## hcp Ru(0001) on both sides of 7 B atoms per nm², from bottom to top, no twist between close-packed directions
r²SCAN results
remark: an idealized interface
mean Bader charge of the interlayer's B atoms: -0.09 e
nearest-neighbor B-Ru distance (shortest): 2.04 Å

## C11b MoSi2(110)/B/C11b MoSi2(110) junction with 7.1 B atoms/nm², from bottom to top, no twist between close-packed directions
r²SCAN results
remark: an idealized interface; a lower structure may exist
mean Bader charge of the interlayer's B atoms: -0.61 e
nearest-neighbor B-Si distance (shortest): 2.08 Å
nearest-neighbor B-Mo distance (shortest): 2.21 Å

## C54 TiSi2(001)/B/C54 TiSi2(001) stack with an interfacial B coverage of 6.8 atoms/nm², stacking order from bottom to top, parallel close-packed directions, axes chosen so that a < b < c
r²SCAN results
remark: an idealized interface; a lower structure may exist
mean Bader charge of the interlayer's B atoms: -2.42 e
nearest-neighbor B-Si distance (shortest): 1.99 Å
nearest-neighbor B-Ti distance (shortest): 2.52 Å